When Ta at the Zr position in cubic ZrSrO$_3$ [Pm$\bar{3}$m, #221] (1 in every 8 substituted) is calculated with PBE (remark: doubtful), the substitution energy is 2.1 eV.
When a substitutional B impurity in diamond-cubic Ge [Fd$\bar{3}$m, #227] (1 in every 54 substituted) is calculated with PET-OMAD-S (machine-learned potential), the substitution energy is 0.7 eV.